1. V2Al5Ge (space group P4/mmm): r²SCAN mean atomic volume 15 Å^3/atom
2. orthorhombic Cs6Li5AlAs2Te2Se2 (space group Pma2): r2SCAN+rVV10 mean atomic volume 30 Å^3/atom